DFT results

Crystal & Case & Theory & Remark & Result \\
\hline
hydroxylated (-111) surface of monoclinic ZrO$_2$ with 4.5 bridging OH groups per nm² & C atom (in C5H7O2; bonded to O and 2 C; one of 2 alike) of reacted acetylacetone (enol) (split into C5H7O2 (on Zr) and H (on O)), surface coverage 0.75 nm⁻² & r²SCAN ΔSCF on r²SCAN+rVV10 geometries & not checked against measurements; other products may be lower & initial-state part of the C 1s shift (relative to C bonded to O and 2 C in gaseous Hacac, 1.25, 1.43 and 1.50 Å from its heavy neighbours) 0.38 eV \\
corundum (aluminum oxide) & substitutional C impurity at the Al site paired with a substitutional Zn impurity at the Al site, charge 0, atom: C with 3 O at 1.28 to 1.32 Å, part of the defect & r²SCAN ΔSCF & such values missed their lab check & C 1s initial-state CLS vs. C_Al (q = +1) -0.50 eV \\
SiO$_2$/4H-SiC stack with (0001) and (000-1) interfaces & C atom (bonded to 1 C at 1.47 Å and 3 Si at 1.83 to 1.92 Å; bonded to the added C; 3.4 Å into the 4H-SiC from the interface at the C face (000-1) of 4H-SiC) at interstitial C (charge -1; spin moment 1 μB; 2.2 Å into the 4H-SiC from the interface at the C face (000-1) of 4H-SiC) in a stack & PBEsol ΔSCF on HSE06 geometries & atoms' shifts narrowly missed their lab check; one small model of the interface & C 1s binding-energy shift excluding final-state screening, vs. the same atom with no defect -0.25 eV; final-state (screening) contribution to the C 1s binding energy shift relative to the same atom in the defect-free structure -0.09 eV \\
bare C54-TiSi2(001) & C atom (bonded to 3 H and C; C-C 1.50 Å) of intact adsorbed acetylacetone (enol), coverage 0.64 per nm² & r²SCAN ΔSCF on r²SCAN+rVV10 geometries & not checked against measurements; the thin slab distorts; the surface is metastable, as it has a lower form & initial-state part of the C 1s shift (relative to C bonded to 3 H and C in gaseous Hacac, 1.50 Å from its heavy neighbour, after adding the adsorbate-free surface's work function) 0.16 eV \\
beta-gallium(III) oxide & substitutional C impurity at the O site paired with interstitial Ga, charge +1, on the Ga site with 4 O at 1.84 to 1.87 Å and the O site with 3 Ga at 1.84 to 1.94 Å, atom: C with 4 Ga at 1.82 to 1.94 Å, part of the defect & r²SCAN ΔSCF & such values missed their lab check & C 1s BE shift due to initial-state effects, relative to the C_i defect at q = +4 -8.96 eV \\
adsorbate-free Ru (0001) facet & C atom (in C8H20N2Si; bonded to 3 H and C; one of 4 alike) of reacted SiH2(NEt2)2 (split into C8H20N2Si (on Ru) and 2 × H (on Ru)), surface coverage 0.63 nm⁻² & r²SCAN ΔSCF on r²SCAN+rVV10 geometries & not checked against measurements; other products may be lower & initial-state part of the C 1s shift (relative to C bonded to 3 H and C in gaseous SiH2(NEt2)2, after adding the adsorbate-free surface's work function) 1.26 eV \\
clean Si-Co-Si trilayer-terminated CoSi$_2$(111) & C atom (bonded to 3 H and Si; one of 3 alike) of intact adsorbed SiMe3(OH), surface coverage 0.91 nm⁻² & r²SCAN ΔSCF on r²SCAN+rVV10 geometries & not checked against measurements & initial-state part of the C 1s shift (relative to C bonded to 3 H and Si in gaseous SiMe3(OH), after adding the adsorbate-free surface's work function) 1.54 eV \\
adsorbate-free W (110) facet & C atom (in C8H23N4Ti; bonded to 3 H and N; one of 6 alike) of reacted Ti(NMe2)4 (split into C8H23N4Ti (on W) and H (on W)), surface coverage 0.88 nm⁻² & r²SCAN ΔSCF on r²SCAN+rVV10 geometries & not checked against measurements; other products may be lower & initial-state part of the C 1s shift (relative to C bonded to 3 H and N in gaseous Ti(NMe2)4, after adding the adsorbate-free surface's work function) 2.10 eV \\